{"formula": "SrCaSn (101) surface", "sg": "Pnma", "case": "outermost layer SrSn, subsurface Sr", "xc": "r2SCAN meta-GGA", "outward shift δz of outer Sr atoms with respect to mid-slab [angstrom]": 0.12, "outward shift δz of outer Sn atoms with respect to mid-slab [angstrom]": -0.18}
{"formula": "CaAu₅ (100) surface", "sg": "F4̄3m", "case": "outermost layer a half layer of Au, subsurface 2 Au", "xc": "r2SCAN meta-GGA", "outward shift δz of outer Au atoms with respect to mid-slab [angstrom]": -0.52}
{"formula": "Cs₂GaH₃P₄O₁₄ (001) surface", "sg": "P2₁/c", "case": "outermost layer O, subsurface H", "xc": "r2SCAN meta-GGA", "outward shift δz of outer O atoms with respect to mid-slab [angstrom]": -0.86}
{"formula": "lanthanum nickel borocarbide (101) surface", "sg": "I4/mmm", "case": "outermost layer a half layer of La, subsurface Ni", "xc": "r2SCAN meta-GGA", "outward shift δz of outer La atoms with respect to mid-slab [angstrom]": -0.15}
{"formula": "Zr₂TiAg (101) surface", "sg": "P4/mmm", "case": "outermost layer a half layer of Ti, subsurface Zr", "xc": "r2SCAN meta-GGA", "outward shift δz of outer Ti atoms with respect to mid-slab [angstrom]": -0.22}
{"formula": "CaGe (001) surface", "sg": "Cmcm", "case": "outermost layer a half layer of CaGe, subsurface CaGe", "xc": "r2SCAN meta-GGA", "outward shift δz of outer Ca atoms with respect to mid-slab [angstrom]": 0.00, "outward shift δz of outer Ge atoms with respect to mid-slab [angstrom]": -0.01}
{"formula": "C₄H₅LiO₂ (201̄) surface", "sg": "C2/c", "case": "outermost layer H (out of H₃CO), subsurface HC, H, C, H₂CO (out of H₃CO) and LiC", "xc": "r2SCAN+rVV10", "outward shift δz of outer H atoms with respect to mid-slab [angstrom]": 0.20}
{"formula": "Ba₂Zn₂Bi₂O (101̄0) surface", "sg": "P6₃/mmc", "case": "outermost layer Ba (out of 4 Ba), subsurface Zn₂O (out of Zn₂Bi₂O), 2 Bi (out of Zn₂Bi₂O), 3 Ba (out of 4 Ba) and Zn₂Bi₂O", "xc": "r2SCAN+rVV10", "outward shift δz of outer Ba atoms with respect to mid-slab [angstrom]": -0.04}
{"formula": "ScCoGa2", "sg": "Cmcm", "case": "(021) surface, ending in Sc over Ga", "xc": "r2SCAN meta-GGA", "outward shift δz of outer Sc atoms with respect to mid-slab [angstrom]": -0.28}
{"formula": "aragonite-type strontium carbonate (001) surface", "case": "outermost layer SrO, subsurface 2 O", "xc": "r2SCAN meta-GGA", "outward shift δz of outer O atoms with respect to mid-slab [angstrom]": 0.03, "outward shift δz of outer Sr atoms with respect to mid-slab [angstrom]": -0.25}
{"formula": "Hf₂Ga (100) surface", "sg": "I4/mcm", "case": "outermost layer a half layer of Ga, subsurface Hf", "xc": "r2SCAN meta-GGA", "outward shift δz of outer Ga atoms with respect to mid-slab [angstrom]": 0.04}
{"formula": "Sc₃FeSi₃ (100) surface", "sg": "C2/m", "case": "outermost layer a half layer of Sc, subsurface a half layer of Si, a half layer of Si, a half layer of ScFe, a half layer of ScFe, a half layer of Si, Si, Sc, a half layer of Si, a half layer of Sc and Sc", "xc": "r2SCAN meta-GGA", "outward shift δz of outer Sc atoms with respect to mid-slab [angstrom]": -0.23}
{"formula": "TiTaMoGa (100) surface", "sg": "P4mm", "case": "outermost layer a half layer of MoGa, subsurface TiTa", "xc": "r2SCAN meta-GGA", "outward shift δz of outer Mo atoms with respect to mid-slab [angstrom]": -0.22, "outward shift δz of outer Ga atoms with respect to mid-slab [angstrom]": -0.18}
{"formula": "SrAl2Ge2", "sg": "P-3m1", "case": "(0001) surface, ending in Al over Ge", "xc": "r2SCAN meta-GGA", "outward shift δz of outer Al atoms with respect to mid-slab [angstrom]": -0.18}
{"formula": "BaMn₂Bi₂ (103) surface", "sg": "I4/mmm", "case": "outermost layer Mn, subsurface Bi", "xc": "r2SCAN+rVV10", "outward shift δz of outer Mn atoms with respect to mid-slab [angstrom]": -0.36}
{"formula": "SrNiGe", "sg": "Pnma", "case": "(100) surface, ending in Ge over Sr", "xc": "r2SCAN meta-GGA", "outward shift δz of outer Ge atoms with respect to mid-slab [angstrom]": -0.17}